First-principles data

rev-vdW-DF2 gives the reaction H2O* + O* → 2 OH* on Ni/Si-terminated NiSi(111) precovered with 13.0 O per nm² (in-plane cell area 1.16 nm²) (remark: this method missed its lab check on clean surfaces' barriers; the layer has a lower arrangement that the search missed; the surface itself rearranges; the layer rearranges into a lower form than its reference; may include a further rebuilding of the surface; the top lies below the separated reactants or products) a ΔETS relative to the clean surface (gas-phase reference for both) of -2.00 eV.
r2SCAN+rVV10//rev-vdW-DF2 gives the reaction SiH3CH3* → CH3* + SiH3* on Si-terminated PtSi(011) (axes b < a < c) precovered with 6.3 Cl per nm² (in-plane cell area 1.58 nm²) (remark: the same calculation in rev-vdW-DF2 missed its lab check on clean surfaces' barriers; only an estimate, as no saddle converged; it binds differently on the clean surface) a ΔETS relative to the clean surface (gas-phase reference for both) of 1.10 eV.
rev-vdW-DF2 predicts that HCOOH(ads) → HCO(ads) + OH(ads) on Ir(111) at an acac precoverage of 3.1 nm⁻² (1.61 nm² cell, acac: acetylacetonate) (remark: this method missed its lab check on clean surfaces' barriers; the layer has a lower arrangement that the search missed; counts from the reactant's rearranged layer; the top may be too high, as its layer is in a higher form than the reactant's; the search may have missed a lower arrangement of the layer; it binds differently on the clean surface; the clean surface's cell may differ in width) has a ΔETS relative to the clean surface (gas-phase reference for both) of 0.57 eV.
optB88-vdW//rev-vdW-DF2 gives SiH4(ads) → SiH3(ads) + H(ads) on Si-terminated TaSi2(10-12), CH3O-precovered at 7.9 nm⁻² (in-plane cell area 1.53 nm²) (remark: the same calculation in rev-vdW-DF2 missed its lab check on clean surfaces' barriers; the layer has a lower arrangement that the search missed; the surface itself rearranges; counts from the reactant's rearranged layer; the top may be too high, as its layer is in a higher form than the reactant's; the search may have missed a lower arrangement of the layer; may include a further rebuilding of the surface; it binds differently on the clean surface) a ΔETS relative to the clean surface (gas-phase reference for both) of 0.83 eV.
optB88-vdW//rev-vdW-DF2 gives the reaction HCOOH* → COOH* + H* on Ru(0001) precovered with 1.9 (MeCp) per nm² (1.59 nm² cell) (remark: the same calculation in rev-vdW-DF2 missed its lab check on clean surfaces' barriers; the clean surface's cell may differ in width) a ΔETS relative to the clean surface (gas-phase reference for both) of -0.01 eV.
RPBE//rev-vdW-DF2 gives the elementary step MoO2F2* → MoOF2* + O* on Al-covered Mo(110) with 14.3 preadsorbed Al atoms per nm² (in-plane cell area 1.12 nm²) (remark: the clean surface was searched harder than the layer) a ΔETS relative to the clean surface (gas-phase reference for both) of 0.87 eV.
RPBE//rev-vdW-DF2 gives the reaction Co(CO)4* → Co(CO)3* + CO* on Co/Si-terminated CoSi(100) precovered with 6.8 Cl per nm² (1.17 nm² cell) (remark: the surface itself rearranges; the layer rearranges into a higher form than its reference, and a lower one may exist; the clean surface's value is doubtful) a ΔETS relative to the clean surface (gas-phase reference for both) of 2.28 eV.
optB88-vdW//rev-vdW-DF2 gives the reaction SiH3CH3* → CH3* + SiH3* on Si-terminated CoSi2(111) precovered with 5.4 CH3 per nm² (1.12 nm² cell) (remark: the same calculation in rev-vdW-DF2 missed its lab check on clean surfaces' barriers; the surface itself rearranges; it binds differently on the clean surface) a ΔETS relative to the clean surface (gas-phase reference for both) of -0.03 eV.